First-principles data

crystal	space group	case	theory	remark	result
ordered Ta0.5Nb0.5C	No. 164	-	PBE+SOC	-	DOS within ~0.2 eV of EF 0.443 states/eV per atom; avg. Fermi velocity vF 4.307 10⁵ m/s
Cd2Hg2SeSTe2	No. 25	-	DFT (LDA)	-	theoretical electronic band gap 0.00 eV
LaMn4In8	I4/mmm	-	PW91	-	DOS within ~0.4 eV of EF 0.668 states/eV per atom; near-EF spin polarization -35.36 %; max. atomic spin moment ms 2.789 μB
AlSb	Pmmn	-	DFT-PBEsol	-	DOS within ~0.4 eV of EF 0.478 states/eV per atom
Ti4S4SeTe3	No. 6	-	r2SCAN+D3(BJ)	-	DOS within ~0.4 eV of EF 0.415 states/eV per atom
Ir6WNb	No. 187	[0001] axis strained uniaxially by +1%	CHGNet 0.3.0 (machine-learned potential)	-	total energy per atom referenced to zero strain 0.682 meV/atom; uniaxial tensile stress (negative in compression) 1.497 GPa
HfZrS4	P-3m1	+1.5% biaxial strain in the (0001) plane	DFT (LDA)	-	theoretical min. direct gap 1.211 eV
Ti2ZrPb3O9	No. 99	-1.2% isotropic strain within the (100) plane	DFT-PBE	-	electron effective mass 0.96 m0
TiY3N4	No. 221	-	SevenNet-l3i5 (machine-learned potential)	-	E_f -1.54 eV per atom
dhcp Al	No. 194	-	PET-OMat-S (machine-learned potential)	without LO-TO splitting	highest-frequency Γ mode without LO–TO splitting 302 cm⁻¹
InCuF4	No. 12	-0.8% isotropic strain within the (001) plane	PET-OMat-S+D3(BJ) (machine-learned potential)	without LO-TO splitting	highest-frequency Γ mode without LO–TO splitting 447 cm⁻¹
CrNiTe2	P-3m1	-3% uniaxial strain along [11-20]	DFT-PBE	-	atomic volume 20.5 Å³/atom
Ga4Al3As7	Cm	+1.2% biaxial strain in the (100) plane	DFT (LDA)	-	electron effective mass 0.06 m0
BiHgCa	No. 216	in the CaAuBi lattice	DFT (LDA)	-	theoretical electronic band gap 0.00 eV
TiBaO2S	No. 25	-1.6% isotropic strain within the (010) plane	MACE-MPA-0+D3(BJ) (machine-learned potential)	-	lowest optical-branch frequency at the BZ center (negative for an imaginary mode) -68.86 cm⁻¹
ordered Ta0.6Nb0.4C	No. 8	[001] axis strained uniaxially by +1%	DFT-PBEsol	-	largest Ta–ligand distance in the first coordination shell 2.274 Å; ⟨ε⊥⟩ -0.344 %
ZrSiS4	No. 65	-	SevenNet-l3i5 (machine-learned potential)	-	E_f -0.82 eV per atom
CaCu5-type SrCu5	P6/mmm	+3% biaxial strain in the (0001) plane	PET-OMat-S (machine-learned potential)	-	total energy per atom referenced to zero strain 8.858 meV/atom; mean in-plane stress σ∥ (positive = tensile) 2.809 GPa
ordered AlSe0.75S0.25	No. 156	-3% isotropic strain within the (0001) plane	PBE+D3(BJ)	without LO-TO splitting	highest-frequency Γ mode without LO–TO splitting 488 cm⁻¹
VTiO4	-	two-dimensional (2D) nanosheet, -1.5% in-plane uniaxial strain perpendicular to the shortest lattice vector	DFT-PBE	-	work function 6.28 eV
theta-Al2O3	C2/m	+4.5% biaxial strain in the (001) plane	rigid-ion Morse (force field)	-	total energy per atom referenced to zero strain 41.73 meV/atom; mean in-plane stress σ∥ (positive = tensile) 16.58 GPa
NbTiS4	Pmn21	-	DFT-PBEsol	-	atomic volume 18.5 Å³/atom
HgCdSTe	No. 123	at 1.5 GPa	DFT-PBEsol	-	volume strain εV -2.082 %
ZnCu2	No. 139	in the Ag2Zn lattice	DFT-PBEsol	-	DOS within ~0.2 eV of EF 0.337 states/eV per atom; avg. Fermi velocity vF 10.10 10⁵ m/s